First-principles data

monoclinic hafnium oxide, Rh interstitial, charge 0, spin 1/2, about C1 symmetry, nucleus: Hf with 7 O at 2.13 to 2.26 Å and 1 Rh at 2.46 Å, 2.46 Å from the atom with the most spin; r2SCAN on HSE06 geometries (remark: hardly checked against measurements for such a metal; this charge is never the stable one; the isotropic part lacks core polarization); A_iso(¹⁷⁷Hf) -17.2 MHz; dipolar ¹⁷⁷Hf hyperfine coupling constant T (A∥ = a_iso + 2T) -1.22 MHz